Computed values

Q: What does rVV10 give for SO₃ (P2₁/c, #14) (remark: without LO-TO splitting)?
A: The highest phonon wavenumber at q = 0 (without LO–TO splitting) is 1429 cm^-1.

Task: estimate the r²SCAN result for AgSnGaF6 (P3) (+1.5% biaxial strain in the (0001) plane) (remark: without LO-TO splitting).
Answer: highest phonon wavenumber at q = 0 (without LO–TO splitting) 522 cm^-1

Q: What does PBEsol give for Cu₂ZrTi (P4mm, #99) (at the lattice parameters of HfZrCu₂) (remark: without LO-TO splitting)?
A: The highest phonon wavenumber at q = 0 (without LO–TO splitting) is 239 cm^-1.

Q: What does r²SCAN give for PdPtFeTa (I4̄m2, #119) ((001)-plane biaxial strain: -1%) (remark: without LO-TO splitting)?
A: The highest phonon wavenumber at q = 0 (without LO–TO splitting) is 187 cm^-1.

Task: estimate the r²SCAN result for ScYO₃ (Imma, #74) (at a pressure of 10 GPa) (remark: without LO-TO splitting).
Answer: highest phonon wavenumber at q = 0 (without LO–TO splitting) 760 cm^-1

Task: estimate the PBEsol+D3(BJ) result for C₅N₄ (R3c, #161) (at a pressure of 2 GPa) (remark: without LO-TO splitting).
Answer: highest phonon wavenumber at q = 0 (without LO–TO splitting) 2309 cm^-1

Q: What does PET-OMat-S (machine-learned potential) give for Ba2OsH6 (Fm-3m) (remark: without LO-TO splitting)?
A: The highest phonon wavenumber at q = 0 (without LO–TO splitting) is 1847 cm^-1.

Task: estimate the r²SCAN result for Au₂ThRb₂Te₄ (C2/m, #12) (remark: without LO-TO splitting).
Answer: highest phonon wavenumber at q = 0 (without LO–TO splitting) 151 cm^-1

Q: What does PBEsol give for SnCuLaS₃ (P2₁/m, #11) ((001)-plane biaxial strain: -2%) (remark: without LO-TO splitting)?
A: The highest phonon wavenumber at q = 0 (without LO–TO splitting) is 301 cm^-1.

Task: estimate the HSE06 result for AlCr (Pm3̄m, #221) (remark: not the ground state; without LO-TO splitting).
Answer: highest phonon wavenumber at q = 0 (without LO–TO splitting) 321 cm^-1

Q: What does MACE-MPA-0 (machine-learned potential) give for Bi₂Mg₂O₇ (C2/m, #12) (remark: without LO-TO splitting)?
A: The highest phonon wavenumber at q = 0 (without LO–TO splitting) is 753 cm^-1.

Q: What does PBEsol give for Al₂NiSc (Cmcm, #63) (remark: without LO-TO splitting)?
A: The highest phonon wavenumber at q = 0 (without LO–TO splitting) is 375 cm^-1.

Q: What does PBEsol give for Ti₃N₄ (R3̄m, #166) (remark: without LO-TO splitting)?
A: The highest phonon wavenumber at q = 0 (without LO–TO splitting) is 709 cm^-1.

Task: estimate the LDA result for SrBa₂As₂ (P3̄m1, #164) ((0001)-plane biaxial strain: -1.5%) (remark: without LO-TO splitting).
Answer: highest phonon wavenumber at q = 0 (without LO–TO splitting) 157 cm^-1

Task: estimate the HSE06 result for Mo₅V₃ (P4/mmm, #123) (at a pressure of 16 GPa) (remark: without LO-TO splitting).
Answer: highest phonon wavenumber at q = 0 (without LO–TO splitting) 350 cm^-1

Q: What does PBEsol give for Hf₂S (P6₃/mmc, #194) (ε_[112̄0] = +2.4%, uniaxial) (remark: without LO-TO splitting)?
A: The highest phonon wavenumber at q = 0 (without LO–TO splitting) is 323 cm^-1.

Task: estimate the r²SCAN result for Al₄InZn₃La₂ (Amm2, #38) (remark: without LO-TO splitting).
Answer: highest phonon wavenumber at q = 0 (without LO–TO splitting) 285 cm^-1

Q: What does PBEsol give for Pt₂PdZrSc₂ (C2/c, #15) ((001)-plane biaxial strain: +2%) (remark: without LO-TO splitting)?
A: The highest phonon wavenumber at q = 0 (without LO–TO splitting) is 232 cm^-1.

Task: estimate the HSE06 result for AgLaSi (I4₁md, #109) ((001)-plane biaxial strain: +1.2%) (remark: without LO-TO splitting).
Answer: highest phonon wavenumber at q = 0 (without LO–TO splitting) 290 cm^-1

Task: estimate the r²SCAN result for AlB₃N₄ (P4̄3m, #215) (at a pressure of 16 GPa) (remark: without LO-TO splitting).
Answer: highest phonon wavenumber at q = 0 (without LO–TO splitting) 1091 cm^-1

Task: estimate the PBEsol result for GaCoRuGe (F4̄3m, #216) (remark: without LO-TO splitting).
Answer: highest phonon wavenumber at q = 0 (without LO–TO splitting) 218 cm^-1

Q: What does r²SCAN give for MoCs₂O₂S₂ (C2/c, #15) (remark: without LO-TO splitting)?
A: The highest phonon wavenumber at q = 0 (without LO–TO splitting) is 884 cm^-1.

Task: estimate the HSE06+D3(BJ) result for ThOHF (R-3m) (remark: without LO-TO splitting).
Answer: highest phonon wavenumber at q = 0 (without LO–TO splitting) 1482 cm^-1

Task: estimate the PET-OMat-S (machine-learned potential) result for ZrSn2C3 (Imm2) (remark: without LO-TO splitting).
Answer: highest phonon wavenumber at q = 0 (without LO–TO splitting) 617 cm^-1

Task: estimate the PBEsol result for Pd₃Co (P4/mmm, #123) ((001)-plane biaxial strain: +1%) (remark: without LO-TO splitting).
Answer: highest phonon wavenumber at q = 0 (without LO–TO splitting) 250 cm^-1

Q: What does HISS give for Ni3Zn3Al (R-3m) (remark: without LO-TO splitting)?
A: The highest phonon wavenumber at q = 0 (without LO–TO splitting) is 327 cm^-1.

Q: What does PET-OMat-S (machine-learned potential) give for SnZn₂SrSi (I4mm, #107) (remark: without LO-TO splitting)?
A: The highest phonon wavenumber at q = 0 (without LO–TO splitting) is 285 cm^-1.

Task: estimate the r²SCAN result for PdBaH₆ (R3̄m, #166) (at the lattice parameters of SrPdH₆) (remark: without LO-TO splitting).
Answer: highest phonon wavenumber at q = 0 (without LO–TO splitting) 2053 cm^-1

Q: What does PBEsol give for Ag2ZnGeS4 (Pc) (on the lattice of Ag2ZnSiS4) (remark: without LO-TO splitting)?
A: The highest phonon wavenumber at q = 0 (without LO–TO splitting) is 392 cm^-1.

Task: estimate the r²SCAN result for ZnCd₂MgSe₄ (R3m, #160) (remark: without LO-TO splitting).
Answer: highest phonon wavenumber at q = 0 (without LO–TO splitting) 306 cm^-1

Task: estimate the HSE06+D3(BJ) result for GaIn₃Se₂S₂ (R3m, #160) ((0001) biaxial strain, ε_∥ = +2%, ε_⊥ = 0) (remark: without LO-TO splitting).
Answer: highest phonon wavenumber at q = 0 (without LO–TO splitting) 288 cm^-1

Q: What does r²SCAN give for Lu3RhNi2 (P4/mmm) (remark: without LO-TO splitting)?
A: The highest phonon wavenumber at q = 0 (without LO–TO splitting) is 156 cm^-1.